crystal; functional; remark; result
epitaxial Cu strained to the in-plane lattice of Ni(100); DFT-PBEsol; the same calculation in r2SCAN+rVV10 missed its lab check on wetting; "energy per atom to add monolayer 1 from the unstrained bulk metal (negative if it wets) -0.26 eV; energy per atom to add monolayer 2 from the unstrained bulk metal 0.01 eV; change in surface energy from the first monolayer, against the bulk metal -0.69 J/m²; binding energy per atom of the first monolayer against free atoms (positive if bound) 4.33 eV; energy per atom to bury the first monolayer under the substrate's top layer 0.42 eV"
epitaxial Cu strained to the in-plane lattice of Ti(0001); rev-vdW-DF2; "the same calculation in r2SCAN+rVV10 missed its lab check on wetting; the slab's magnetism may be an artefact"; "energy per atom to add monolayer 1 from the unstrained bulk metal (negative if it wets) -0.24 eV; energy per atom to add monolayer 2 from the unstrained bulk metal 0.31 eV; energy per atom to add monolayer 3 from the unstrained bulk metal 0.26 eV; change in surface energy from the first monolayer, against the bulk metal -0.52 J/m²; binding energy per atom of the first monolayer against free atoms (positive if bound) 3.84 eV; energy per atom to bury the first monolayer under the substrate's top layer 0.58 eV"
pseudomorphic Zn on monolayer MoS2; rev-vdW-DF2; the same calculation in r2SCAN+rVV10 missed its lab check on wetting; "energy per atom to add monolayer 1 from the unstrained bulk metal (negative if it wets) 0.63 eV; energy per atom to add monolayer 2 from the unstrained bulk metal 0.24 eV; energy per atom to add monolayer 3 from the unstrained bulk metal 0.14 eV; change in surface energy from the first monolayer, against the bulk metal 1.17 J/m²; binding energy per atom of the first monolayer against free atoms (positive if bound) 0.47 eV"
Ti grown pseudomorphically on the clean (100) surface of cubic TaN; rev-vdW-DF2; "the same calculation in r2SCAN+rVV10 missed its lab check on wetting; depends on the slab's thickness, as the crystal is unstable; a soft, vacancy-free slab, unlike the real crystal; the slab's layers can slide, which moves energies by 0.2 eV"; "energy per atom to add monolayer 1 from the unstrained bulk metal (negative if it wets) -0.29 eV; energy per atom to add monolayer 2 from the unstrained bulk metal -0.18 eV; change in surface energy from the first monolayer, against the bulk metal -0.49 J/m²; binding energy per atom of the first monolayer against free atoms (positive if bound) 5.68 eV"
epitaxial Pt strained to the in-plane lattice of Al(111); RPBE; the same calculation in r2SCAN+rVV10 missed its lab check on wetting; "energy per atom to add monolayer 1 from the unstrained bulk metal (negative if it wets) -0.94 eV; energy per atom to add monolayer 2 from the unstrained bulk metal 0.19 eV; energy per atom to add monolayer 3 from the unstrained bulk metal 0.15 eV; change in surface energy from the first monolayer, against the bulk metal -2.10 J/m²; binding energy per atom of the first monolayer against free atoms (positive if bound) 5.77 eV; energy per atom to bury the first monolayer under the substrate's top layer -0.43 eV"
pseudomorphic Pt on clean W-terminated WC(0001); rev-vdW-DF2; the same calculation in r2SCAN+rVV10 missed its lab check on wetting; "energy per atom to add monolayer 1 from the unstrained bulk metal (negative if it wets) -1.09 eV; energy per atom to add monolayer 2 from the unstrained bulk metal -0.14 eV; energy per atom to add monolayer 3 from the unstrained bulk metal 0.28 eV; change in surface energy from the first monolayer, against the bulk metal -2.39 J/m²"
pseudomorphic Pd on Fe(100); r2SCAN+rVV10; "this method missed its lab check on wetting; this method wrongly makes the bulk metal magnetic"; "energy per atom to add monolayer 1 from the unstrained bulk metal (negative if it wets) -0.69 eV; energy per atom to add monolayer 2 from the unstrained bulk metal 0.11 eV; energy per atom to add monolayer 3 from the unstrained bulk metal 0.05 eV; change in surface energy from the first monolayer, against the bulk metal -1.35 J/m²"
pseudomorphic Cu on Co(0001); rev-vdW-DF2; the same calculation in r2SCAN+rVV10 missed its lab check on wetting; "energy per atom to add monolayer 1 from the unstrained bulk metal (negative if it wets) -0.14 eV; energy per atom to add monolayer 2 from the unstrained bulk metal 0.00 eV; energy per atom to add monolayer 3 from the unstrained bulk metal 0.01 eV; change in surface energy from the first monolayer, against the bulk metal -0.43 J/m²; binding energy per atom of the first monolayer against free atoms (positive if bound) 3.74 eV; energy per atom to bury the first monolayer under the substrate's top layer 0.47 eV"
epitaxial Pd strained to the in-plane lattice of Al(111); RPBE; "the same calculation in r2SCAN+rVV10 missed its lab check on wetting; this method wrongly makes the bulk metal magnetic"; "energy per atom to add monolayer 1 from the unstrained bulk metal (negative if it wets) -0.85 eV; energy per atom to add monolayer 2 from the unstrained bulk metal 0.08 eV; energy per atom to add monolayer 3 from the unstrained bulk metal 0.07 eV; change in surface energy from the first monolayer, against the bulk metal -1.91 J/m²"
epitaxial Ta strained to the in-plane lattice of Pt(100); RPBE; the same calculation in r2SCAN+rVV10 missed its lab check on wetting; "energy per atom to add monolayer 1 from the unstrained bulk metal (negative if it wets) -0.12 eV; energy per atom to add monolayer 2 from the unstrained bulk metal -0.31 eV; energy per atom to add monolayer 3 from the unstrained bulk metal 0.29 eV; change in surface energy from the first monolayer, against the bulk metal -0.25 J/m²; binding energy per atom of the first monolayer against free atoms (positive if bound) 7.60 eV; energy per atom to bury the first monolayer under the substrate's top layer -1.88 eV"
epitaxial Ag strained to the in-plane lattice of Rh(111); r2SCAN+rVV10; "this method missed its lab check on wetting; the slab's magnetism may be an artefact"; "energy per atom to add monolayer 1 from the unstrained bulk metal (negative if it wets) -0.20 eV; energy per atom to add monolayer 2 from the unstrained bulk metal 0.09 eV; energy per atom to add monolayer 3 from the unstrained bulk metal 0.14 eV; change in surface energy from the first monolayer, against the bulk metal -0.51 J/m²; binding energy per atom of the first monolayer against free atoms (positive if bound) 3.37 eV; energy per atom to bury the first monolayer under the substrate's top layer 0.71 eV"
epitaxial V strained to the in-plane lattice of Fe(110); rev-vdW-DF2; the same calculation in r2SCAN+rVV10 missed its lab check on wetting; "energy per atom to add monolayer 1 from the unstrained bulk metal (negative if it wets) 0.00 eV; energy per atom to add monolayer 2 from the unstrained bulk metal -0.12 eV; energy per atom to add monolayer 3 from the unstrained bulk metal 0.04 eV; change in surface energy from the first monolayer, against the bulk metal 0.00 J/m²; energy per atom to bury the first monolayer under the substrate's top layer -0.26 eV"
epitaxial Mo strained to the in-plane lattice of Fe(100); RPBE; the same calculation in r2SCAN+rVV10 missed its lab check on wetting; "energy per atom to add monolayer 1 from the unstrained bulk metal (negative if it wets) 0.49 eV; energy per atom to add monolayer 2 from the unstrained bulk metal 0.40 eV; change in surface energy from the first monolayer, against the bulk metal 0.95 J/m²; binding energy per atom of the first monolayer against free atoms (positive if bound) 5.16 eV; energy per atom to bury the first monolayer under the substrate's top layer -0.02 eV"
epitaxial Ta strained to the in-plane lattice of Ru(0001); rev-vdW-DF2; the same calculation in r2SCAN+rVV10 missed its lab check on wetting; "energy per atom to add monolayer 1 from the unstrained bulk metal (negative if it wets) 0.20 eV; energy per atom to add monolayer 2 from the unstrained bulk metal 0.29 eV; energy per atom to add monolayer 3 from the unstrained bulk metal 0.43 eV; change in surface energy from the first monolayer, against the bulk metal 0.51 J/m²; binding energy per atom of the first monolayer against free atoms (positive if bound) 8.05 eV; energy per atom to bury the first monolayer under the substrate's top layer -0.13 eV"
pseudomorphic Ni on clean W-terminated WC(0001); rev-vdW-DF2; the same calculation in r2SCAN+rVV10 missed its lab check on wetting; "energy per atom to add monolayer 1 from the unstrained bulk metal (negative if it wets) -0.33 eV; energy per atom to add monolayer 2 from the unstrained bulk metal 0.48 eV; energy per atom to add monolayer 3 from the unstrained bulk metal 0.43 eV; change in surface energy from the first monolayer, against the bulk metal -0.71 J/m²"
pseudomorphic Ru on Ir(111); r2SCAN+rVV10; this method missed its lab check on wetting; "energy per atom to add monolayer 1 from the unstrained bulk metal (negative if it wets) 0.20 eV; energy per atom to add monolayer 2 from the unstrained bulk metal -0.12 eV; energy per atom to add monolayer 3 from the unstrained bulk metal -0.05 eV; change in surface energy from the first monolayer, against the bulk metal 0.51 J/m²; binding energy per atom of the first monolayer against free atoms (positive if bound) 6.47 eV; energy per atom to bury the first monolayer under the substrate's top layer -0.34 eV"
epitaxial Ni strained to the in-plane lattice of Pt(100); DFT-PBEsol; the same calculation in r2SCAN+rVV10 missed its lab check on wetting; "energy per atom to add monolayer 1 from the unstrained bulk metal (negative if it wets) 0.08 eV; energy per atom to add monolayer 2 from the unstrained bulk metal 0.16 eV; energy per atom to add monolayer 3 from the unstrained bulk metal 0.12 eV; change in surface energy from the first monolayer, against the bulk metal 0.17 J/m²; binding energy per atom of the first monolayer against free atoms (positive if bound) 5.38 eV; energy per atom to bury the first monolayer under the substrate's top layer -0.33 eV"
epitaxial Rh strained to the in-plane lattice of Pt(110); rev-vdW-DF2; the same calculation in r2SCAN+rVV10 missed its lab check on wetting; "energy per atom to add monolayer 1 from the unstrained bulk metal (negative if it wets) 0.24 eV; energy per atom to add monolayer 2 from the unstrained bulk metal 0.18 eV; energy per atom to add monolayer 3 from the unstrained bulk metal 0.02 eV; change in surface energy from the first monolayer, against the bulk metal 0.35 J/m²; binding energy per atom of the first monolayer against free atoms (positive if bound) 5.87 eV; energy per atom to bury the first monolayer under the substrate's top layer -0.17 eV"
epitaxial W strained to the in-plane lattice of Ir(100); rev-vdW-DF2; the same calculation in r2SCAN+rVV10 missed its lab check on wetting; "energy per atom to add monolayer 1 from the unstrained bulk metal (negative if it wets) 0.25 eV; energy per atom to add monolayer 2 from the unstrained bulk metal 0.05 eV; energy per atom to add monolayer 3 from the unstrained bulk metal 0.48 eV; change in surface energy from the first monolayer, against the bulk metal 0.54 J/m²; binding energy per atom of the first monolayer against free atoms (positive if bound) 8.48 eV; energy per atom to bury the first monolayer under the substrate's top layer -1.09 eV"
epitaxial Al strained to the in-plane lattice of Os(0001); RPBE; the same calculation in r2SCAN+rVV10 missed its lab check on wetting; "energy per atom to add monolayer 1 from the unstrained bulk metal (negative if it wets) -0.86 eV; energy per atom to add monolayer 2 from the unstrained bulk metal -0.23 eV; energy per atom to add monolayer 3 from the unstrained bulk metal 0.15 eV; change in surface energy from the first monolayer, against the bulk metal -2.08 J/m²; binding energy per atom of the first monolayer against free atoms (positive if bound) 4.02 eV; energy per atom to bury the first monolayer under the substrate's top layer 0.23 eV"
epitaxial Al strained to the in-plane lattice of Ag(110); rev-vdW-DF2; the same calculation in r2SCAN+rVV10 missed its lab check on wetting; "energy per atom to add monolayer 1 from the unstrained bulk metal (negative if it wets) -0.18 eV; energy per atom to add monolayer 2 from the unstrained bulk metal 0.02 eV; energy per atom to add monolayer 3 from the unstrained bulk metal -0.10 eV; change in surface energy from the first monolayer, against the bulk metal -0.25 J/m²; binding energy per atom of the first monolayer against free atoms (positive if bound) 3.53 eV; energy per atom to bury the first monolayer under the substrate's top layer -0.03 eV"
epitaxial V strained to the in-plane lattice of Cu(110); DFT-PBEsol; the same calculation in r2SCAN+rVV10 missed its lab check on wetting; "energy per atom to add monolayer 1 from the unstrained bulk metal (negative if it wets) 1.11 eV; energy per atom to add monolayer 2 from the unstrained bulk metal -0.09 eV; change in surface energy from the first monolayer, against the bulk metal 1.98 J/m²; energy per atom to bury the first monolayer under the substrate's top layer -0.51 eV"
pseudomorphic Rh on Au(100); RPBE; the same calculation in r2SCAN+rVV10 missed its lab check on wetting; "energy per atom to add monolayer 1 from the unstrained bulk metal (negative if it wets) 1.21 eV; energy per atom to add monolayer 2 from the unstrained bulk metal -0.09 eV; energy per atom to add monolayer 3 from the unstrained bulk metal 0.19 eV; change in surface energy from the first monolayer, against the bulk metal 2.20 J/m²; binding energy per atom of the first monolayer against free atoms (positive if bound) 3.78 eV; energy per atom to bury the first monolayer under the substrate's top layer -0.68 eV"
epitaxial Os strained to the in-plane lattice of Ni(110); r2SCAN+rVV10; this method missed its lab check on wetting; "energy per atom to add monolayer 1 from the unstrained bulk metal (negative if it wets) 1.22 eV; energy per atom to add monolayer 2 from the unstrained bulk metal 0.78 eV; energy per atom to add monolayer 3 from the unstrained bulk metal 1.12 eV; change in surface energy from the first monolayer, against the bulk metal 2.30 J/m²; binding energy per atom of the first monolayer against free atoms (positive if bound) 7.34 eV; energy per atom to bury the first monolayer under the substrate's top layer -0.60 eV"